Computed values

We ran harmonic transition-state theory on RPBE//rev-vdW-DF2 on the reaction cyclo[CH2CH2CH2CH2CH2]* → cyclo[CH2CH2CH2CH2CH]* + H* on Mo/Si-terminated tetragonal MoSi2(110) (remark: the reactant is unbound in this method, so this means little) and found that its log10 of the forward rate constant in s⁻¹ (200 °C) is -0.2, its log10 of the forward rate constant in s⁻¹ (300 °C) is 2.0 and its log10 of the forward rate constant in s⁻¹ (400 °C) is 3.5.
We ran r²SCAN on the Mg(Ga)–Be(i) center in α-GaN (charge state +1, Cs symmetry) and found that its mean distance from Be to 3 N neighbours (for the defect's Be) is 1.678 Å and its net spin moment is 0 μB.
We ran DD-r2SCAN on the Al(Ge)–As(Ge) center in argutite (GeO2) (ground-state structure at each charge state q) (remark: not checked against measurements) and found that its relaxation volume (charge 0) is -1.6 Å³, its slope of the formation energy with tensile biaxial strain in the (001) plane (charge 0) is 21 meV/% and its slope of the formation energy with tensile strain under uniaxial stress along [100] (charge 0) is 5 meV/%.
We ran r2SCAN on HSE06 geometries on the Zr(Al)–Zr(Al) center in α-Al2O3 (R-3c) (charge -1, spin 1/2, about Ci symmetry, nucleus: Al with 6 O at 1.85 to 2.00 Å, 3.55 Å from the atom with the most spin, mean of 2 alike) (remark: the isotropic part lacks core polarization) and found that its isotropic ²⁷Al hyperfine coupling a is 6.88 MHz and its axial ²⁷Al hyperfine coupling b (A∥ = a + 2b) is 0.53 MHz.
When the reaction Si2Cl6 → SiCl3* + SiCl3* (dissociative adsorption; SiCl3 = trichlorosilyl) on pristine amorphous InGaZnO4 (1.16 nm² supercell) is calculated with r2SCAN+rVV10 (remark: one patch of a glass that a learned potential made; charges from the smooth valence density), the total Bader charge of the atoms that came from the gas (with the products adsorbed) is 0.56 e.
When vanadium (V, which isn't a vacancy) on Si's site in Si2N2O (Cmc21) (charge -2, spin 3/2, about C1 symmetry, nucleus: Si with 1 O at 1.63 Å and 3 N at 1.63 to 1.75 Å, 3.06 Å from the atom with the most spin) is calculated with HSE (remark: the isotropic part lacks core polarization), the isotropic ²⁹Si hyperfine coupling a is -8.89 MHz and the axial ²⁹Si hyperfine coupling b (A∥ = a + 2b) is 0.48 MHz.
We ran r2SCAN+rVV10 on Ta(NtBu)(NEt2)3 adsorbed on bare Ti(0001) (coverage 0.64 per nm², reacted: split into TaC16H36N4 (on Ti) and 3 × H (on Ti), 4 C-H bonds opened and 1 Ta-H bond formed) (remark: this method missed its lab check; the slab's magnetism is unchecked; the slab's magnetism is probably much exaggerated; other products may be lower) and found that its reactive adsorption energy from the gas (negative if exothermic) is -6.41 eV.
When the reaction Si-O + H2 → Si-H + H-O of one molecule with one Si-O bond in a-La2Si2O7 (reaction at Si in 4-fold O coordination, cleaving a representative 1.61 Å bond to O that is linked to 1 Si and 2 La at 100° and 143° to the cleaved bond) is calculated with r2SCAN+rVV10 (remark: a learned potential made the glass; the attacked bond doesn't fully break), the zero-point correction to the transition-state energy (relative to the free gas and the empty glass) is 0.13 eV.
We ran DD-r2SCAN on a Cr(Al) center in wurtzite AlN (spin-polarized, total moment 3 μB at charge state 0 and 4 μB at charge state -1) and found that its transition level above valence band (0/-1) is 4.05 eV and its transition level below conduction band (0/-1) is 2.60 eV.
When an O atom (bonded to 2 Al at 1.85 to 2.01 Å and 2 In at 2.24 to 2.37 Å; 1.9 Å from the defect's centre; 0.4 Å into the amorphous Al2O3 from the interface) at an O vacancy (charge +2; 0.1 Å into the amorphous Al2O3 from the interface) in a stack of a-Al2O3/bixbyite In2O3(001) is calculated with r2SCAN ΔSCF on HSE06 geometries (remark: atoms' shifts narrowly missed their lab check; one small model of the interface; includes a wider rearrangement of the stack; includes this model's interface dipole), the core-level O 1s binding-energy shift (relative to the mean line inside the bixbyite In2O3 without the defect) is 1.90 eV.
We ran r2SCAN+rVV10 on Nb3 cluster adsorbed on monolayer MoSe2 (energetically best arrangement flat on the substrate) and found that its shortest Nb-Nb distance within the cluster is 2.49 Å, its shortest distance to a surface Se atom is 2.51 Å, its net Bader charge on the cluster is 1.84 e, its net Hirshfeld spin moment on the cluster is 0.9 μB and its adhesion energy against the free cluster frozen in this shape (positive if bound) is 4.38 eV.
We ran LAK on r2SCAN geometries on an O atom (bonded to 2 In and 2 Zn; 2.85 Å from the defect) at an O vacancy holding two H (charge +2; as one H on metal and a hydroxyl; the missing O was bonded to 2 In and 2 Zn; nearest metals In at 1.9 Å, Zn at 2.1 Å, Zn at 2.2 Å, In at 2.6 Å and Zn at 3.7 Å) in a-In–Ga–Zn–O with cation ratio In:Ga:Zn = 5:1:3 (remark: such values missed their lab check; a learned potential made the glass) and found that its quadrupole coupling C_Q of ¹⁷O is 3.65 MHz.
When an O atom (bonded to 3 Ga; 3.65 Å from the defect) at interstitial H (charge +1; as a hydroxyl; nearest metals Ga at 2.3 Å, Ga at 2.5 Å, Ga at 2.5 Å, Ga at 2.7 Å and Ga at 3.2 Å) in a-InGaO (In:Ga = 1:5) is calculated with r²SCAN (remark: such values missed their lab check; a learned potential made the glass), the quadrupole coupling C_Q of ¹⁷O is 5.50 MHz and the field-gradient asymmetry η is 0.18.
We ran DD-PBE0 on HSE06 geometries on the Ga(Si)–V(Si) center in zincblende Si0.5Ge0.5 (an ordered alloy, charge 0, spin 1/2, about C1 symmetry, nucleus: Ga with 4 Ge at 2.42 to 2.56 Å, part of the defect, 4.38 Å from the atom with the most spin) (remark: rough, as it's sensitive to the k-mesh; the isotropic part lacks core polarization) and found that its isotropic ⁶⁹Ga hyperfine coupling a is -7.79 MHz and its axial ⁶⁹Ga hyperfine coupling b (A∥ = a + 2b) is 2.42 MHz.
We ran r²SCAN on an As vacancy decorated with 2 H atoms in the interfacial region of Al2O3 on cation-terminated In0.5Ga0.5As(001) (2.0 Å deep in In0.5Ga0.5As, from interface 1 at its cation-terminated top (001) face bordering Al2O3) (remark: one site in one model; the passivant doesn't stay bonded at the defect; includes a wider rearrangement of the stack; its depth differs with its charge; not checked against measurements) and found that its binding energy (positive if bound) relative to 2 free H atoms (charge +3 before and after) is 5.55 eV and its binding energy (positive if bound) relative to 2 free H atoms (charge +2 before and after) is 5.32 eV.
We ran DD-r2SCAN on Mg on Hf's site next to interstitial H in HfZrO4 (Pc) (net spin 1 μB at charge 0 and 0 μB at charge -1, in a metastable form at charge -1) (remark: one charge is never the lowest (negative U); the host also self-traps holes; from an extrapolated curve; such barriers missed their lab check, and real ones can be far lower) and found that its classical capture barrier from the configuration-coordinate curves (hole capture at charge -1) is 0.00 eV and its Marcus capture barrier (hole capture at charge -1) is 0.00 eV.
We ran HSE on a substitutional aluminum impurity at the silicon site paired with a substitutional vanadium impurity at the silicon site in 4H-SiC (ground-state structure at each charge state q) (remark: not checked against measurements) and found that its relaxation volume (charge -1, Fermi level at the valence band top) is 7.5 Å³, its relaxation volume (charge -1, Fermi level at the conduction band bottom) is 7.1 Å³, its slope of the formation energy with tensile biaxial strain in the (001) plane (charge -1, Fermi level at the valence band top) is -200 meV/%, its slope of the formation energy with tensile strain under uniaxial stress along [100] (charge -1, Fermi level at the valence band top, minimum over orientations) is -84 meV/% and its slope of the formation energy with tensile strain under uniaxial stress along [100] (charge -1, Fermi level at the valence band top, maximum over orientations) is -69 meV/%.
When an O atom (bonded to 3 Al at 1.87 to 1.93 Å and 1 Ti at 2.20 Å; bonded to the added Al; 2.1 Å into the amorphous Al2O3 from the electrode's outer plane) at Al on N's site (2.1 Å into the amorphous Al2O3 from the electrode's outer plane) in a stack of TiN(001)–amorphous Al2O3–TiN(001) junction with O added at an areal density of 5.2 nm⁻² is calculated with LAK ΔSCF on r2SCAN geometries (remark: atoms' shifts narrowly missed their lab check; one small model of the interface; the stack has a lower, rebuilt form; includes a wider rearrangement of the stack; atoms move off their sites), the core-level O 1s binding-energy shift (relative to the same atom without the defect) is 2.49 eV.
When the band of the C-H stretch of CH3 bonded to N (the lower in wavenumber of 2 such; 2 modes per cell) at the reacting site before the step NMe2* + H* → HNMe2 (earlier: HNMe2 dissociates at a bond to H) on clean Rh(111) (cell area 1.0 nm²) is calculated with r2SCAN+rVV10, the mean length of the stretching bonds is 1.106 Å and the Cartesian force constant between the bond's two atoms (along the bond) is 25.5 eV/Å².
When sphalerite-type Al0.67Sc0.33N with 2.08% Si occupancy of the cation sites and 2.08% C occupancy of the anion sites (fully relaxed, single Al31Sc16SiCN47 SQS) is calculated with GGA-PBEsol (remark: not checked against measurements), the energy relative to the wurtzite phase is 95.2 meV per formula unit.
When Cl at the Σ9 (221)[1-10] symmetric tilt grain boundary in bcc W (one solute atom per 0.90 nm²) is calculated with GGA-PBEsol (remark: only its sign in r2SCAN was checked against measurements), the Rice-Wang change in the work of separation per solute atom (negative if embrittling) (solute at its most stable site on either fracture surface) is -4.05 eV.
We ran PBEsol on HSE06 geometries on Ga on Mg's site next to Sc on Mg's site in MgO (Fm-3m) (charge +1, spin 1/2, about C2v symmetry, nucleus: Sc with 6 O at 2.09 to 2.12 Å, part of the defect, 3.07 Å from the atom with the most spin) (remark: this charge is never the stable one) and found that its net spin on the atom (in its Voronoi cell) is 0.002 electrons.
When the reaction H2O + Ga(OH)2(NHGaF(OH)(H2O))(H2O) → Ga(OH)2(NH2)(H2O) + GaF(OH)2(H2O) in water (1 M undissociated species in pure water, implicit solvent only) is calculated with ωB97M-V/SMD//B3LYP-D4 (remark: checked against only a few measurements), the Gibbs energy of reaction at 25 °C is -4.9 kJ/mol and the electronic energy of reaction is 19.8 kJ/mol.
We ran RPBE on rescaled r2SCAN geometries on an O(i) center in VSi2 (P6222) (O2 partial pressure of 1 bar, provided no compound precipitates) (remark: not checked against measurements) and found that its log10 of the solubility in O atoms per host atom (100 °C) is -12.9, its log10 of the solubility in O atoms per host atom (400 °C) is -9.2 and its log10 of the solubility in O atoms per host atom (800 °C) is -7.4.